Computed values

Task: estimate the r²SCAN+rVV10 result for Pca2₁ ZrO2 with 6.25% Nd on cation sites, compensated by vacancies on 1.56% of O sites ((111) film, biaxial strain ε = +2%, one quasi-random cation arrangement in a Zr30Nd2O63 cell).
Answer: mean q_B(Nd) 2.21 e, mean q_B(Zr) 2.69 e and mean q_B(O) -1.35 e